amorphous SiO$_2$ surface with an OH density of 4.1 nm⁻², reaction O-H* + Ru(chd)(CO)3 → O-Ru(CO)3(chd·H)* (Ru(chd)(CO)3 = tricarbonyl(1,3-cyclohexadiene)ruthenium) at a full inhibitor layer of butylphosphonic acid (bound by BuPO3H2 + OH* → PC4H10O3* + H2O; 3.4 per nm²), in-plane cell area 1.45 nm² | optB88-vdW//r2SCAN+rVV10 (remark: not checked against measurements; from a constrained structure, not a true saddle; one patch of a glass that a learned potential made; the slab has a lower form) | transition-state energy (relative to the separated reactants) 4.31 eV | activation barrier (from the adsorbed state) 5.31 eV | shift of the transition-state energy by the inhibitor (inhibited less uninhibited surface, each at its best site) 4.66 eV
amorphous Si3N4 with 4.3 NH2 and 4.3 NH per nm², reaction N-H* + MoO2Cl2 → N-MoO2Cl* + HCl at a full inhibitor layer of pinacolborane (bound by HBpin + H* → BC6H12O2* + H2; 1.7 per nm²), less one molecule per cell,, 1.16 nm² cell | r2SCAN+rVV10 (remark: not checked against measurements; its edge-sharing tetrahedra may be unusually reactive; one patch of a glass that a learned potential made; the slab has a lower form) | transition-state energy (relative to the separated reactants) -0.16 eV | activation barrier (from the adsorbed state) 1.31 eV | reaction energy (from the separated reactants to the adsorbed products) -0.51 eV | reaction energy (from the separated reactants to the separated products) -0.04 eV